First-principles data

Formula, Space group, Case, Functional, Result
Pt4SiPb3, Pm, -, GGA-PBEsol, computed E_gap 0.00 eV
CdZnSe2, Cm, -, GGA-PBEsol, direction-averaged hole mass mh (harmonic mean) 0.192 m_e
HfZr2TiO8, C222, +3% (001) biaxial strain, PET-OMAD-S (machine-learned potential), E(ε) − E(0) 12.79 meV/atom; mean biaxial stress (tension positive) 5.186 GPa
In2Ga2PSbAs2, C2, pressure: 4 GPa, CHGNet 0.3.0 (machine-learned potential), V/N 25.0 Å³ per atom